Crystal & Symmetry & System & Method & Remark & Result \\
\hline
cotunnite-type Br$_2$Pb & - & conduction-band electrons & HSE06 + spin-orbit coupling & - & thermoelectric power (TEP) at 900 K with doping of 1e+18 per cubic centimetre -789 μV/K; thermoelectric power (TEP) at 900 K with doping of 1e+19 per cubic centimetre -591 μV/K; thermoelectric power (TEP) at 900 K with doping of 1e+20 per cubic centimetre -392 μV/K; thermoelectric power (TEP) at 900 K with doping of 1e+21 per cubic centimetre -193 μV/K \\
AsPRh & P2$_1$/c, No. 14 & conduction-band electrons & HSE06 + spin-orbit coupling & - & thermoelectric power (TEP) at 900 K with doping of 1e+18 per cubic centimetre 120 μV/K; thermoelectric power (TEP) at 900 K with doping of 1e+19 per cubic centimetre -527 μV/K; thermoelectric power (TEP) at 900 K with doping of 1e+20 per cubic centimetre -413 μV/K; thermoelectric power (TEP) at 900 K with doping of 1e+21 per cubic centimetre -215 μV/K \\
N$_3$TaZn$_2$ & Cmc2$_1$, No. 36 & conduction-band electrons & r2SCAN + spin-orbit coupling & - & thermoelectric power (TEP) at 900 K with doping of 1e+18 per cubic centimetre -650 μV/K; thermoelectric power (TEP) at 900 K with doping of 1e+19 per cubic centimetre -453 μV/K; thermoelectric power (TEP) at 900 K with doping of 1e+20 per cubic centimetre -264 μV/K; thermoelectric power (TEP) at 900 K with doping of 1e+21 per cubic centimetre -125 μV/K \\
FO$_2$Ta & Imma, No. 74 & conduction-band electrons & r2SCAN + spin-orbit coupling & - & thermoelectric power (TEP) at 900 K with doping of 1e+18 per cubic centimetre -699 μV/K; thermoelectric power (TEP) at 900 K with doping of 1e+19 per cubic centimetre -501 μV/K; thermoelectric power (TEP) at 900 K with doping of 1e+20 per cubic centimetre -311 μV/K; thermoelectric power (TEP) at 900 K with doping of 1e+21 per cubic centimetre -148 μV/K \\
Al$_2$Ba$_2$O$_5$ & Imma, No. 74 & conduction-band electrons & r2SCAN + spin-orbit coupling & - & thermoelectric power (TEP) at 900 K with doping of 1e+18 per cubic centimetre -547 μV/K; thermoelectric power (TEP) at 900 K with doping of 1e+19 per cubic centimetre -351 μV/K; thermoelectric power (TEP) at 900 K with doping of 1e+20 per cubic centimetre -168 μV/K \\
La$_2$O$_9$Ti$_3$ & C2/m, No. 12 & hole transport & HSE06 + spin-orbit coupling & - & thermoelectric power (TEP) at 900 K with doping of 1e+18 per cubic centimetre 816 μV/K; thermoelectric power (TEP) at 900 K with doping of 1e+19 per cubic centimetre 617 μV/K; thermoelectric power (TEP) at 900 K with doping of 1e+20 per cubic centimetre 419 μV/K; thermoelectric power (TEP) at 900 K with doping of 1e+21 per cubic centimetre 222 μV/K \\
Ca$_3$N$_8$O$_6$P$_6$ & P$\bar{3}$, No. 147 & conduction-band electrons & r2SCAN + spin-orbit coupling & - & thermoelectric power (TEP) at 900 K with doping of 1e+18 per cubic centimetre -690 μV/K; thermoelectric power (TEP) at 900 K with doping of 1e+19 per cubic centimetre -492 μV/K; thermoelectric power (TEP) at 900 K with doping of 1e+20 per cubic centimetre -299 μV/K; thermoelectric power (TEP) at 900 K with doping of 1e+21 per cubic centimetre -126 μV/K \\
BaCu$_2$S$_4$Sn & C2, No. 5 & conduction-band electrons & r2SCAN + spin-orbit coupling & - & thermoelectric power (TEP) at 900 K with doping of 1e+18 per cubic centimetre -513 μV/K; thermoelectric power (TEP) at 900 K with doping of 1e+19 per cubic centimetre -320 μV/K; thermoelectric power (TEP) at 900 K with doping of 1e+20 per cubic centimetre -148 μV/K; thermoelectric power (TEP) at 900 K with doping of 1e+21 per cubic centimetre -55 μV/K \\
H$_6$LaO$_6$P$_3$ & P$\bar{1}$, No. 2 & hole transport & HSE06 + spin-orbit coupling & - & thermoelectric power (TEP) at 900 K with doping of 1e+18 per cubic centimetre 728 μV/K; thermoelectric power (TEP) at 900 K with doping of 1e+19 per cubic centimetre 530 μV/K; thermoelectric power (TEP) at 900 K with doping of 1e+20 per cubic centimetre 331 μV/K; thermoelectric power (TEP) at 900 K with doping of 1e+21 per cubic centimetre 132 μV/K \\
Ag2GeF6 & P21/c & holes & HSE06 + spin-orbit coupling & The holes are so heavy that they may hop rather than move in bands, which the calculation assumes & thermoelectric power (TEP) at 900 K with doping of 1e+18 per cubic centimetre 926 μV/K; thermoelectric power (TEP) at 900 K with doping of 1e+19 per cubic centimetre 727 μV/K; thermoelectric power (TEP) at 900 K with doping of 1e+20 per cubic centimetre 529 μV/K; thermoelectric power (TEP) at 900 K with doping of 1e+21 per cubic centimetre 331 μV/K \\
AlBaH$_5$ & Pna2$_1$, No. 33 & conduction-band electrons & r2SCAN + spin-orbit coupling & - & thermoelectric power (TEP) at 900 K with doping of 1e+18 per cubic centimetre -768 μV/K; thermoelectric power (TEP) at 900 K with doping of 1e+19 per cubic centimetre -570 μV/K; thermoelectric power (TEP) at 900 K with doping of 1e+20 per cubic centimetre -372 μV/K; thermoelectric power (TEP) at 900 K with doping of 1e+21 per cubic centimetre -178 μV/K \\
AuCaSb & P6$_3$mc, No. 186 & conduction-band electrons & r2SCAN + spin-orbit coupling & The undoped crystal's own electrons and holes change the coefficient by 10 μV/K or more up to 10¹⁹ per cm³ at 300 K, up to 10²⁰ at 600 K and up to 10²⁰ at 900 K, and the second set's often at heavier doping and lower temperature too. Those values, of which some even have their sign reversed, hang on the overlap, and on giving electrons and holes the same relaxation time. r2SCAN can close a real gap & thermoelectric power (TEP) at 900 K with doping of 1e+18 per cubic centimetre -23 μV/K; thermoelectric power (TEP) at 900 K with doping of 1e+19 per cubic centimetre -27 μV/K; thermoelectric power (TEP) at 900 K with doping of 1e+20 per cubic centimetre -64 μV/K; thermoelectric power (TEP) at 900 K with doping of 1e+21 per cubic centimetre -100 μV/K \\
monoclinic Ga$_2$S$_3$ & - & hole transport & r2SCAN + spin-orbit coupling & - & thermoelectric power (TEP) at 900 K with doping of 1e+18 per cubic centimetre 756 μV/K; thermoelectric power (TEP) at 900 K with doping of 1e+19 per cubic centimetre 558 μV/K; thermoelectric power (TEP) at 900 K with doping of 1e+20 per cubic centimetre 360 μV/K; thermoelectric power (TEP) at 900 K with doping of 1e+21 per cubic centimetre 167 μV/K \\
ordered In$_{0.875}$Al$_{0.125}$As & F$\bar{4}$3m, No. 216 & conduction-band electrons & r2SCAN + spin-orbit coupling & The undoped crystal's own electrons and holes change the coefficient by 10 μV/K or more up to 10¹⁸ per cm³ at 900 K, and the second set's often at heavier doping and lower temperature too. Those values hang on the gap, and on giving electrons and holes the same relaxation time. r2SCAN usually makes a gap too narrow. HSE06 gives these bands a gap of 0.63 eV & thermoelectric power (TEP) at 900 K with doping of 1e+18 per cubic centimetre -159 μV/K; thermoelectric power (TEP) at 900 K with doping of 1e+19 per cubic centimetre -105 μV/K \\
HO$_8$Rb$_3$Se$_2$ & C2/c, No. 15 & hole transport & HSE06 + spin-orbit coupling & The holes are so heavy that they may hop rather than move in bands, which the calculation assumes & thermoelectric power (TEP) at 900 K with doping of 1e+18 per cubic centimetre 847 μV/K; thermoelectric power (TEP) at 900 K with doping of 1e+19 per cubic centimetre 649 μV/K; thermoelectric power (TEP) at 900 K with doping of 1e+20 per cubic centimetre 450 μV/K; thermoelectric power (TEP) at 900 K with doping of 1e+21 per cubic centimetre 254 μV/K \\
GeIrP & Pmn2$_1$, No. 31 & conduction-band electrons & r2SCAN + spin-orbit coupling & The undoped crystal's own electrons and holes change the coefficient by 10 μV/K or more up to 10¹⁸ per cm³ at 300 K, up to 10²⁰ at 600 K and up to 10²⁰ at 900 K, and the second set's often at heavier doping and lower temperature too. Those values, of which some even have their sign reversed, hang on the gap, and on giving electrons and holes the same relaxation time. r2SCAN usually makes a gap too narrow. HSE06 gives these bands a gap of 0.45 eV & thermoelectric power (TEP) at 900 K with doping of 1e+18 per cubic centimetre 90 μV/K; thermoelectric power (TEP) at 900 K with doping of 1e+19 per cubic centimetre 62 μV/K; thermoelectric power (TEP) at 900 K with doping of 1e+20 per cubic centimetre -141 μV/K; thermoelectric power (TEP) at 900 K with doping of 1e+21 per cubic centimetre -116 μV/K \\
BiIrSe & P213 & holes & r2SCAN + spin-orbit coupling & The undoped crystal's own electrons and holes change the coefficient by 10 μV/K or more up to 10¹⁸ per cm³ at 600 K and up to 10¹⁹ at 900 K, and the second set's often at heavier doping and lower temperature too. Those values hang on the gap, and on giving electrons and holes the same relaxation time. r2SCAN usually makes a gap too narrow. HSE06 gives these bands a gap of 1.00 eV & thermoelectric power (TEP) at 900 K with doping of 1e+18 per cubic centimetre 36 μV/K; thermoelectric power (TEP) at 900 K with doping of 1e+19 per cubic centimetre 330 μV/K; thermoelectric power (TEP) at 900 K with doping of 1e+20 per cubic centimetre 285 μV/K; thermoelectric power (TEP) at 900 K with doping of 1e+21 per cubic centimetre 111 μV/K \\
BaF$_{12}$Sb$_2$ & P$\bar{1}$, No. 2 & conduction-band electrons & HSE06 + spin-orbit coupling & - & thermoelectric power (TEP) at 900 K with doping of 1e+18 per cubic centimetre -602 μV/K; thermoelectric power (TEP) at 900 K with doping of 1e+19 per cubic centimetre -404 μV/K; thermoelectric power (TEP) at 900 K with doping of 1e+20 per cubic centimetre -214 μV/K; thermoelectric power (TEP) at 900 K with doping of 1e+21 per cubic centimetre -59 μV/K \\
BCa$_2$ClO$_3$ & P2$_1$/c, No. 14 & hole transport & HSE06 + spin-orbit coupling & The holes are so heavy that they may hop rather than move in bands, which the calculation assumes & thermoelectric power (TEP) at 900 K with doping of 1e+18 per cubic centimetre 802 μV/K; thermoelectric power (TEP) at 900 K with doping of 1e+19 per cubic centimetre 603 μV/K; thermoelectric power (TEP) at 900 K with doping of 1e+20 per cubic centimetre 405 μV/K; thermoelectric power (TEP) at 900 K with doping of 1e+21 per cubic centimetre 204 μV/K \\
La$_2$MoO$_6$ & I$\bar{4}$2m, No. 121 & conduction-band electrons & HSE06 + spin-orbit coupling & - & thermoelectric power (TEP) at 900 K with doping of 1e+18 per cubic centimetre -842 μV/K; thermoelectric power (TEP) at 900 K with doping of 1e+19 per cubic centimetre -643 μV/K; thermoelectric power (TEP) at 900 K with doping of 1e+20 per cubic centimetre -445 μV/K; thermoelectric power (TEP) at 900 K with doping of 1e+21 per cubic centimetre -245 μV/K \\
BrNdO & P4/nmm, No. 129 & hole transport & HSE06 hybrid DFT & - & thermoelectric power (TEP) at 900 K with doping of 1e+18 per cubic centimetre 795 μV/K; thermoelectric power (TEP) at 900 K with doping of 1e+19 per cubic centimetre 597 μV/K; thermoelectric power (TEP) at 900 K with doping of 1e+20 per cubic centimetre 400 μV/K; thermoelectric power (TEP) at 900 K with doping of 1e+21 per cubic centimetre 211 μV/K \\
Ag$_3$Bi$_3$Se$_8$Sn & R$\bar{3}$m, No. 166 & hole transport & HSE06 + spin-orbit coupling & - & thermoelectric power (TEP) at 900 K with doping of 1e+18 per cubic centimetre 103 μV/K; thermoelectric power (TEP) at 900 K with doping of 1e+19 per cubic centimetre 270 μV/K; thermoelectric power (TEP) at 900 K with doping of 1e+20 per cubic centimetre 294 μV/K; thermoelectric power (TEP) at 900 K with doping of 1e+21 per cubic centimetre 135 μV/K \\
CaGeO$_3$ wollastonite & P$\bar{1}$, No. 2 & conduction-band electrons & HSE06 + spin-orbit coupling & - & thermoelectric power (TEP) at 900 K with doping of 1e+18 per cubic centimetre -536 μV/K; thermoelectric power (TEP) at 900 K with doping of 1e+19 per cubic centimetre -340 μV/K; thermoelectric power (TEP) at 900 K with doping of 1e+20 per cubic centimetre -158 μV/K \\
ordered Mg$_{0.5}$Cd$_{0.5}$GeAs$_2$ & I$\bar{4}$, No. 82 & conduction-band electrons & r2SCAN + spin-orbit coupling & - & thermoelectric power (TEP) at 900 K with doping of 1e+18 per cubic centimetre -342 μV/K; thermoelectric power (TEP) at 900 K with doping of 1e+19 per cubic centimetre -193 μV/K; thermoelectric power (TEP) at 900 K with doping of 1e+20 per cubic centimetre -158 μV/K \\
CaSiF6 & Fm-3m & holes & HSE06 + spin-orbit coupling & The holes are so heavy that they may hop rather than move in bands, which the calculation assumes & thermoelectric power (TEP) at 900 K with doping of 1e+18 per cubic centimetre 915 μV/K; thermoelectric power (TEP) at 900 K with doping of 1e+19 per cubic centimetre 717 μV/K; thermoelectric power (TEP) at 900 K with doping of 1e+20 per cubic centimetre 518 μV/K; thermoelectric power (TEP) at 900 K with doping of 1e+21 per cubic centimetre 319 μV/K \\
F$_8$MgY$_2$ & C2/m, No. 12 & hole transport & HSE06 + spin-orbit coupling & The holes are so heavy that they may hop rather than move in bands, which the calculation assumes & thermoelectric power (TEP) at 900 K with doping of 1e+18 per cubic centimetre 871 μV/K; thermoelectric power (TEP) at 900 K with doping of 1e+19 per cubic centimetre 672 μV/K; thermoelectric power (TEP) at 900 K with doping of 1e+20 per cubic centimetre 474 μV/K; thermoelectric power (TEP) at 900 K with doping of 1e+21 per cubic centimetre 274 μV/K \\
Ag2Hf(BO3)2 & C2/m & holes & HSE06 + spin-orbit coupling & - & thermoelectric power (TEP) at 900 K with doping of 1e+18 per cubic centimetre 811 μV/K; thermoelectric power (TEP) at 900 K with doping of 1e+19 per cubic centimetre 613 μV/K; thermoelectric power (TEP) at 900 K with doping of 1e+20 per cubic centimetre 415 μV/K; thermoelectric power (TEP) at 900 K with doping of 1e+21 per cubic centimetre 224 μV/K \\
F$_6$Li$_2$Pd & P4$_2$/mnm, No. 136 & hole transport & r2SCAN + spin-orbit coupling & The holes are so heavy that they may hop rather than move in bands, which the calculation assumes & thermoelectric power (TEP) at 900 K with doping of 1e+18 per cubic centimetre 858 μV/K; thermoelectric power (TEP) at 900 K with doping of 1e+19 per cubic centimetre 660 μV/K; thermoelectric power (TEP) at 900 K with doping of 1e+20 per cubic centimetre 462 μV/K; thermoelectric power (TEP) at 900 K with doping of 1e+21 per cubic centimetre 262 μV/K \\
ordered MgTe$_{0.5}$S$_{0.5}$ & I$\bar{4}$2d, No. 122 & hole transport & HSE06 + spin-orbit coupling & - & thermoelectric power (TEP) at 900 K with doping of 1e+18 per cubic centimetre 804 μV/K; thermoelectric power (TEP) at 900 K with doping of 1e+19 per cubic centimetre 605 μV/K; thermoelectric power (TEP) at 900 K with doping of 1e+20 per cubic centimetre 408 μV/K; thermoelectric power (TEP) at 900 K with doping of 1e+21 per cubic centimetre 213 μV/K \\
F$_6$MgNi & R$\bar{3}$, No. 148 & hole transport & r2SCAN+U + spin-orbit coupling & The holes are so heavy that they may hop rather than move in bands, which the calculation assumes & thermoelectric power (TEP) at 900 K with doping of 1e+18 per cubic centimetre 929 μV/K; thermoelectric power (TEP) at 900 K with doping of 1e+19 per cubic centimetre 731 μV/K; thermoelectric power (TEP) at 900 K with doping of 1e+20 per cubic centimetre 532 μV/K; thermoelectric power (TEP) at 900 K with doping of 1e+21 per cubic centimetre 334 μV/K \\
InVO2(SeO3)2 & Pm & holes & r2SCAN + spin-orbit coupling & - & thermoelectric power (TEP) at 900 K with doping of 1e+18 per cubic centimetre 764 μV/K; thermoelectric power (TEP) at 900 K with doping of 1e+19 per cubic centimetre 566 μV/K; thermoelectric power (TEP) at 900 K with doping of 1e+20 per cubic centimetre 369 μV/K; thermoelectric power (TEP) at 900 K with doping of 1e+21 per cubic centimetre 182 μV/K \\
AuGeP & C2 & holes & r2SCAN + spin-orbit coupling & The undoped crystal's own electrons and holes change the coefficient by 10 μV/K or more up to 10¹⁸ per cm³ at 600 K and up to 10¹⁹ at 900 K, and the second set's often at heavier doping and lower temperature too. Those values hang on the gap, and on giving electrons and holes the same relaxation time. r2SCAN usually makes a gap too narrow. HSE06 gives these bands a gap of 0.57 eV & thermoelectric power (TEP) at 900 K with doping of 1e+18 per cubic centimetre 78 μV/K; thermoelectric power (TEP) at 900 K with doping of 1e+19 per cubic centimetre 257 μV/K; thermoelectric power (TEP) at 900 K with doping of 1e+20 per cubic centimetre 272 μV/K; thermoelectric power (TEP) at 900 K with doping of 1e+21 per cubic centimetre 120 μV/K \\